Calculations on a nitrogen vacancy defect (Vac_N) in Sn2Al2GaInZn2N8 (space group No. 7) with the study of a defect in DD-RSH-CAM (in r2SCAN+rVV10's lattice) yield a ΔE between deepest V_anion level and nearest band edge (DD-RSH-CAM) of 0.26 eV.